Simulation summary

| Crystal | Symmetry | System | Theory | Result |
|---|---|---|---|---|
| GaSn2Bi | I-42d | - | r²SCAN | bulk elastic modulus 42 GPa |
| tetragonal Co₂FeAl | P4/mmm, tetragonal | (111) surface | r²SCAN | vacuum work function 4.80 eV |
| rhombohedral ordered K₁.₅Na₀.₅Sn₂O₃ | R3, rhombohedral | - | HSE06 | calculated bandgap energy 1.61 eV |
| trigonal Co₃Cu₅C | P3̄m1, trigonal | - | r²SCAN | mass per unit volume 8.77 g/cc; energy above the lowest-energy combination of other phases 111 meV atom⁻¹; cohesive energy per atom 4.47 eV/atom; electronic density of states at the Fermi level N(EF) 0.53 per eV per atom |